Cu3Sn (Pmmn), under 9 GPa pressure by PBE+SOC -> density of states within about 0.2 eV of the Fermi energy 0.259 states/eV per atom